Compound  Functional  Remark  ΔE_seg (reference: same defect in bulk NiSi, negative = segregation favored) [eV]
diffusion of the Si vacancy along the (111) twin boundary in MnP-type NiSi  DFT (PBEsol)  not checked against measurements  -0.55